Fe3Pt2Ni3 (Pmmm), +1.5% shear strain between [100] and [010]; EAM (force field); strain energy per atom 0.711 meV per atom; shear stress τ 1.304 GPa
IrMoO5 (Amm2); PBEsol; DOS near E_F (about ±0.2 eV) 0.266 states/eV per atom